Calculated properties

HSE06 hybrid DFT run on TlLa(CO3)2 (space group C2/c, #15) finished: calculated band gap Eg = 5.73 eV
r²SCAN+rVV10 run on K2PbGeCl6 (space group R3, #146) finished: conduction-band effective mass = 1.10 m0
r2SCAN meta-GGA run on CaYMg6 (space group Amm2, #38) finished: shear modulus = 11.4 GPa, Young's modulus of elasticity = 30.9 GPa, Poisson's ratio ν = 0.36, mass per unit volume = 2.20 g/cc, B = 36.5 GPa, universal anisotropy index (5G_V/GR + KV/KR − 6) = 13
r2SCAN meta-GGA run on Zr3Co2Si4 (space group C2/m, #12) finished: elastic stiffness constant C46 = 1.5 GPa
r²SCAN+U run on Ca4MgNi3Si8O24 (space group C2, #5) finished: minimum silicon–oxygen bond distance d_min = 1.59 Å, minimum magnesium–oxygen bond distance d_min = 2.05 Å, minimum nickel–oxygen bond distance d_min = 2.06 Å, minimum calcium–oxygen bond distance d_min = 2.33 Å
HSE06 hybrid DFT run on V5Te8 (space group C2/m, #12) finished: calculated band gap Eg = 0.00 eV
r2SCAN meta-GGA run on RhPtSb4 (space group P21/c, #14) finished: average interband ε₂ between 800 and 2500 nm = 18
r2SCAN meta-GGA run on AgAu6Ga (space group P4/mmm) finished: E_form = -0.04 eV atom⁻¹
r2SCAN meta-GGA run on Ni2RhTe4 (space group Imma, #74) finished: Ni 3d PDOS per atom integrated over occupied states = 8.9, nickel 3d band centre (filled states only, Fermi level at zero) = -2.19 eV, Rh 4d PDOS per atom integrated over occupied states = 8.3, rhodium 4d band centre (filled states only, Fermi level at zero) = -2.96 eV, Te 5s PDOS per atom integrated over occupied states = 1.8, tellurium 5s band centre (filled states only, Fermi level at zero) = -11.97 eV
r2SCAN meta-GGA run on BaAuGa (space group P63/mmc, #194) finished: density of electronic states at εF = 0.50 per eV per atom
r²SCAN+U+rVV10 shifted to the HSE06 gap run on Cr3SeI6Br (space group P3m1, #156) finished: refractive index at 589 nm (E ⊥ c) = 3.47, refractive index nc at 589 nm = 3.39
r2SCAN meta-GGA run on Zr3Zn2Al4 (space group C2/m, #12) finished: maximum ρλ over the transport axes = 41.4 ×10⁻¹⁶ Ω m²
r2SCAN meta-GGA run on NdPt4In (space group F-43m, #216) (remark: metallic, and in good metals electrons carry most of the heat) finished: Pugh's ratio B/G = 3.18, P-wave velocity VP = 3.96 km/s, shear sound velocity = 1.86 km/s, Debye sound velocity vD = 2.10 km/s, Debye temp. = 235 K, minimum lattice thermal conductivity κ_min = 0.61 W/(m K)
r2SCAN meta-GGA run on Sr2InAlO5 (space group Cmc21, #36) finished: In 5s PDOS per atom integrated over occupied states = 0.6, barycentre of the filled part of the In 5s band referenced to the valence band edge Ev = -4.40 eV, In 5p PDOS per atom integrated over occupied states = 0.8, barycentre of the filled part of the In 5p band referenced to the valence band edge Ev = -2.47 eV, Al 3p PDOS per atom integrated over occupied states = 0.7, barycentre of the filled part of the Al 3p band referenced to the valence band edge Ev = -3.17 eV
r2SCAN meta-GGA run on ordered YMg0.25Zn0.75 (space group Pmmm, #47) finished: absorptive part of the interband relative permittivity at 0.5 eV = 19, absorptive part of the interband relative permittivity at 0.75 eV = 16, absorptive part of the interband relative permittivity at 1 eV = 15, absorptive part of the interband relative permittivity at 1.25 eV = 17, absorptive part of the interband relative permittivity at 1.5 eV = 20, absorptive part of the interband relative permittivity at 2 eV = 18
r2SCAN meta-GGA run on Ac2GaSi (space group P21/m, #11) finished: μ_0M_s = 0.001 T, DOS spin polarization at EF = 7 %